{"compound": "Eu-Ir-Al compound EuIr₂Al₂", "space_group": "P4/nmm", "system": "element: Eu", "method": "r²SCAN, calibrated", "isomer shift of ¹⁵¹Eu [mm/s]": -6.00}